Calculations on the (110) surface plane of SrCaAuAl in Amm2 (7.8 Å film) with DFT-HSE06 (remark: doubtful: it includes the strain energy of another functional's geometry) yield an E_surf of 0.61 J m⁻².
With DFT-PBEsol, we obtain for the (101) surface of Zr4IrPt in P4/mcc (8.4 Å film) an E_surf of 1.97 J m⁻².
With r2SCAN+D3(BJ)-ATM, we obtain for the (010) surface plane of LuYO4 in Cm (9.1 Å film) an E_surf of 1.69 J m⁻².
With DFT-HSE06, we obtain for the (010) surface plane of Hf2N2O in P21/m (6.8 Å film) an E_surf of 1.61 J m⁻².
With r2SCAN+SOC, we obtain for the (010) surface plane of Zr2PtGe in P21/m (7.8 Å film) an E_surf of 1.85 J m⁻².
With DFT-PBEsol, we obtain for the (100) surface of CdHgS2 in Pna21 (7.2 Å film) an E_surf of 0.28 J m⁻².
With DFT-HSE06, we obtain for the (010) surface of ScNb2B4 in Immm (8.4 Å film) (remark: doubtful: it includes the strain energy of another functional's geometry) an E_surf of 4.08 J m⁻².
Calculations on the (101) surface plane of Ba4AgIn in P4/mmm (7.9 Å film) with DFT-HSE06 (remark: doubtful: it includes the strain energy of another functional's geometry) yield an E_surf of 0.36 J m⁻².
With DFT-HSE06, we obtain for the (010) surface plane of ScBiS2 in C2/c (5.5 Å film) (remark: doubtful: it includes the strain energy of another functional's geometry) an E_surf of 0.58 J m⁻².
Calculations on the (001) surface plane of Au5Zn2 in C2/c (11.0 Å film) with GAM (remark: doubtful: it includes the strain energy of another functional's geometry) yield an E_surf of 0.87 J m⁻².
Calculations on the (010) surface of Sr2PdO4 in Pbam (14.6 Å film) with MACE-MPA-0+D3(BJ) (machine-learned potential) yield an E_surf of 1.70 J m⁻².
Calculations on the (001) surface plane of MgLa3Al in Cmcm (8.2 Å film) with PET-OMat-S (machine-learned potential) yield an E_surf of 0.66 J m⁻².
With DFT-r2SCAN, we obtain for the (010) surface plane of SrYCuS3 in P21/m (3.9 Å film) an E_surf of 0.70 J m⁻².
Calculations on the (10-11) surface plane of HfFe6Sn6 in P6/mmm (4.1 Å film) with DFT-PBEsol (remark: not the ground state) yield an E_surf of 1.25 J m⁻².
Calculations on the (110) surface plane of Al2SiS in I-42d (11.7 Å film) with PET-OMat-S (machine-learned potential) yield an E_surf of 0.70 J m⁻².
Calculations on the (001) surface of TaPt in Pmma (10.0 Å film) with SevenNet-0 (machine-learned potential) yield an E_surf of 1.98 J m⁻².
Calculations on the (100) surface plane of Ti3MoC4 in I4/mmm (8.6 Å film) with DFT-PBEsol yield an E_surf of 1.66 J m⁻².
With DFT-HSE06, we obtain for the (100) surface plane of AuCu5 in Cmmm (9.2 Å film) (remark: doubtful: it includes the strain energy of another functional's geometry) an E_surf of 1.34 J m⁻².
Calculations on the (010) surface plane of Y3Pt2PdIn2Sn in Amm2 (19.9 Å film) with optB88-vdW (remark: doubtful: it includes the strain energy of another functional's geometry) yield an E_surf of 1.59 J m⁻².
With DFT-HSE06, we obtain for the (001) surface plane of Co3Si in Cmcm (7.3 Å film) (remark: doubtful: it includes the strain energy of another functional's geometry) an E_surf of 1.24 J m⁻².
Calculations on the (11-20) surface plane of Cu6Zn in R-3 (10.1 Å film) with DFT-HSE06 (remark: doubtful: it includes the strain energy of another functional's geometry) yield an E_surf of 1.50 J m⁻².
With DFT-r2SCAN, we obtain for the (010) surface of SrMgH4 in Cmc21 (13.3 Å film) an E_surf of 0.39 J m⁻².
Calculations on the (010) surface of Sr2CeO4 in Pbam (5.1 Å film) with DFT-HSE06 yield an E_surf of 0.90 J m⁻².
Calculations on the (001) surface of La3Pt3P2 in Cmcm (7.7 Å film) with r2SCAN+SOC (remark: doubtful: it includes the strain energy of another functional's geometry) yield an E_surf of 1.19 J m⁻².
Calculations on the (10-10) surface plane of FeIrGa in P-62m (16.4 Å film) with DFT-r2SCAN yield an E_surf of 1.99 J m⁻².
With DFT-PBEsol, we obtain for the (110) surface plane of ZrTi2Nb2N5 in I4mm (8.7 Å film) an E_surf of 1.37 J m⁻².
Calculations on the (010) surface plane of Y6CSe3S2 in C2/m (17.4 Å film) with DFT-r2SCAN yield an E_surf of 1.00 J m⁻².
Calculations on the (001) surface plane of Ta8Au in I4/mmm (5.1 Å film) with DFT-PBEsol yield an E_surf of 2.96 J m⁻².
With DFT-r2SCAN, we obtain for the (100) surface of BaMgPF in P4/nmm (8.6 Å film) an E_surf of 0.86 J m⁻².
Calculations on the (110) surface plane of TiTaMo2 in P4mm (4.4 Å film) with PET-OMat-S (machine-learned potential) yield an E_surf of 2.28 J m⁻².
With DFT-HSE06, we obtain for the (101) surface plane of Hf4CoBi2 in I4/mcm (11.5 Å film) (remark: doubtful: it includes the strain energy of another functional's geometry) an E_surf of 1.53 J m⁻².
Calculations on the (100) surface of Fe2PdNi2 in P4/mbm (6.7 Å film) with DFT-PBEsol yield an E_surf of 2.23 J m⁻².